First-principles data

Task: estimate the r2SCAN on HSE06 geometries result for Tc_{Zr} in baddeleyite (zirconium oxide) (charge -3, spin 1, about C1 symmetry, nucleus: O with 3 Zr at 2.06 to 2.16 Å, 2.96 Å from the atom with the most spin) (remark: this charge is never the stable one; the ground state is unsure; in a test radical the isotropic part was over 25% off the all-electron value).
Answer: isotropic ¹⁷O hyperfine coupling a -13.9 MHz and axial ¹⁷O hyperfine coupling b (A∥ = a + 2b) -2.23 MHz

Q: What does PBEsol on HSE06 geometries give for a nearest-neighbor Al_{Si}–S_{O} pair in quartz (silicon dioxide) in No. 154 (charge 0, spin 1/2, about C1 symmetry, nucleus: O with 2 Si at 1.61 to 1.62 Å, 3.36 Å from the atom with the most spin)?
A: The isotropic ¹⁷O hyperfine coupling a is -4.52 MHz, the axial ¹⁷O hyperfine coupling b (A∥ = a + 2b) is -1.75 MHz, the quadrupole coupling eQVzz/h of ¹⁷O is -5.05 MHz and the net spin on the atom (in its Voronoi cell) is 0.014 electrons.

Q: What does r2SCAN on HSE06 geometries give for a nearest-neighbor Ca_{Al}–Y_{Al} pair in α-aluminium oxide in No. 167 (charge 0, spin 1/2, about C1 symmetry, nucleus: O with 2 Al at 1.84 to 1.91 Å, 1 Y at 2.10 Å and 1 Ca at 2.23 Å, 2.26 Å from the atom with the most spin) (remark: in a test radical the isotropic part was over 25% off the all-electron value)?
A: The isotropic ¹⁷O hyperfine coupling a is -61.8 MHz and the axial ¹⁷O hyperfine coupling b (A∥ = a + 2b) is -44.9 MHz.

Q: What does r2SCAN on HSE06 geometries give for a nearest-neighbor Ga_{Hf}–Ta_{Hf} pair in ordered Hf0.5Zr0.5O2 in No. 7 (polar orthorhombic phase, Hf and Zr in alternate (001) planes, charge +1, spin 1/2, about C1 symmetry, nucleus: O with 2 Zr at 2.04 to 2.15 Å and 1 Hf at 2.14 Å, 2.83 Å from the atom with the most spin) (remark: a lower, rearranged state exists; in a test radical the isotropic part was over 25% off the all-electron value)?
A: The isotropic ¹⁷O hyperfine coupling a is -3.67 MHz and the axial ¹⁷O hyperfine coupling b (A∥ = a + 2b) is -3.05 MHz.

Task: estimate the r2SCAN on HSE06 geometries result for a nearest-neighbor Sn_{Hf}–Li_{i} pair in baddeleyite-type hafnium dioxide (charge 0, spin 1/2, about C1 symmetry, nucleus: O with 1 Li at 2.07 Å, 3 Hf at 2.17 to 2.20 Å and 1 Sn at 2.45 Å, 2.45 Å from the atom with the most spin) (remark: this charge is never the stable one; in a test radical the isotropic part was over 25% off the all-electron value).
Answer: isotropic ¹⁷O hyperfine coupling a -93.7 MHz and axial ¹⁷O hyperfine coupling b (A∥ = a + 2b) -11.3 MHz

Task: estimate the r2SCAN on HSE06 geometries result for a nearest-neighbor Fe_{Ga}–Li_{Ga} pair in beta-gallia in No. 12 (charge +1, spin 3, on the Ga site with 4 O at a mean 1.84 Å and the Ga site with 6 O at a mean 2.00 Å, about C1 symmetry, nucleus: O with 3 Ga at 1.85 to 2.01 Å, 5.79 Å from the atom with the most spin) (remark: in a test radical the isotropic part was over 25% off the all-electron value).
Answer: isotropic ¹⁷O hyperfine coupling a -7.75 MHz and axial ¹⁷O hyperfine coupling b (A∥ = a + 2b) -5.33 MHz

Task: estimate the DD-PBE0 on HSE06 geometries result for a nearest-neighbor Ti_{Mg}–H_{i} pair in magnesia (MgO) (charge 0, spin 1/2, about Cs symmetry, nucleus: O with 5 Mg at 2.00 to 2.25 Å, 1 H at 2.01 Å and 1 Ti at 2.18 Å, 2.18 Å from the atom with the most spin).
Answer: isotropic ¹⁷O hyperfine coupling a 4.62 MHz, axial ¹⁷O hyperfine coupling b (A∥ = a + 2b) -4.64 MHz and net spin on the atom (in its Voronoi cell) 0.022 electrons

Q: What does DD-PBE0 on HSE06 geometries give for Ca on Y's site next to Ca on Y's site in cubic Y2O3 in Ia-3 (charge -1, spin 1/2, on the Y site with 6 O at a mean 2.28 Å and the Y site with 6 O at a mean 2.28 Å, about C1 symmetry, nucleus: O with 4 Y at 2.25 to 2.37 Å, 2.89 Å from the atom with the most spin) (remark: this charge is never the stable one)?
A: The isotropic ¹⁷O hyperfine coupling a is -10.4 MHz, the axial ¹⁷O hyperfine coupling b (A∥ = a + 2b) is -9.04 MHz, the quadrupole coupling eQVzz/h of ¹⁷O is 1.04 MHz and the net spin on the atom (in its Voronoi cell) is 0.050 electrons.